nickel copper zinc germanide NiCu16ZnGe6 (Pm, No. 6), (001) facet | RPBE | E_ads(H) from RPBE: -0.15 eV
magnesium ruthenium silicide MgRuSi (P4/nmm, No. 129), (001) facet, slab: large | RPBE | E_ads(H) from RPBE: -0.34 eV | RPBE E_ad(CO): -0.62 eV | H adsorption energy minus CO adsorption energy (RPBE): 0.28 eV
BaTi8NbGa26AlO5 (I4mm, No. 107), (001) facet | RPBE | E_ads(H) from RPBE: 0.16 eV | RPBE E_ad(OH): -0.04 eV
PtIn (P6/mmm), (0001) surface | RPBE | E_ads(H) from RPBE: -0.32 eV | E_ads(S) from RPBE: -0.42 eV | ΔE_H* − ΔE_S* (RPBE): 0.09 eV